Formula  Symmetry  System  Theory  Remark  Result  measured
Ta5NbN6  Pmm2, #25  carbon incorporated on the nitrogen sublattice (site 3 of 4), 1 out of 12  MACE-MPA-0 (machine-learned potential)  -  substitution energy E_sub 1.95 eV  -
MgGa2GeN4  I-4, #82  neutral magnesium-site vacancy, 40-atom supercell, referenced to the pure elements  r2SCAN+D3(BJ)-ATM  -  formation enthalpy 6.94 eV  -
Al2Ni  P-3m1  (11-20) surface, 9.7 Å film  MACE-MPA-0 (machine-learned potential)  -  γ_surf 1.27 J/m^2  -
sodium tetrasulfide (NaS2)  I-42d, #122  (110) surface, 10.3 Å thin film  optB88-vdW  -  CBM depth below vacuum 3.64 eV  -
molybdenite (molybdenum disulfide)  P6_3/mmc, #194  arsenic incorporated on the sulfur sublattice, doped at 1 in 16, biaxially strained by +1.5% in the (0001) plane  PBE+D2  doubtful: it includes the strain energy of another functional's geometry  substitution energy E_sub 1.89 eV  -
HfZr2N3  I4/mmm, #139  -  DFT (PBEsol)  -  formation energy -1.97 eV atom⁻¹  -
Al4CoRu3  Im-3m, #229  -  DFT (PBE)  -  volume 13.1 Å³ per atom  -
ordered W0.5Mo0.5Te2  -  2D sheet  DFT (PBEsol)  -  ionization energy 4.85 eV  -
PdNiGe2  Pmc2_1, #26  -  DFT (PBEsol)  -  formation energy -0.44 eV atom⁻¹  -
Cd2Zn4Se3Te3  P3m1, #156  neutral zinc-site vacancy (site 2 of 4), 36-atom supercell, referenced to the pure elements  SevenNet-l3i5 (machine-learned potential)  -  formation enthalpy 2.13 eV  -
ordered LiCl0.5Br0.5  P4/mmm, #123  neutral chlorine antisite on the bromine site, 32-atom supercell, referenced to the pure elements  DFT (PBE)  -  formation enthalpy -0.50 eV  -
ordered Si0.5Ge0.5  Ama2, #40  -  r2SCAN meta-GGA  -  calculated Eg 0.66 eV  Si0.5Ge0.5 (alloy, amorphous): optical gap 1.45 eV (film, hydrogenated a-Si,Ge:H, about 50 at.% Ge, glow discharge, Tauc plot)